DFT results

When LiVOsSn in F4̄3m, no. 216 is calculated with DFT-PBEsol, the G_H is 60.61 GPa, the Hill-averaged Young's modulus is 163.2 GPa, the c11 is 237.9 GPa, the c12 is 146.3 GPa, the c44 is 73.10 GPa and the polycrystalline Poisson's ratio ν (Hill average) is 0.346.